First-principles data

Formula; Space group; Functional; Volume per atom [Å^3/atom]
tetragonal MgWPt2; P4/mmm; PBEsol; 15
CuAl2-type In2Cu; -; HSE06; 20